Computed values

| crystal | symmetry | functional | DOS within ~0.2 eV of E_F [states/eV per atom] | degree of spin polarisation around E_F [%] | largest atomic spin magnetic moment [μB] |
|---|---|---|---|---|---|
| MnMoB2 | I-4m2 | DFT (PBEsol) | 0.350 | -24.13 | 1.766 |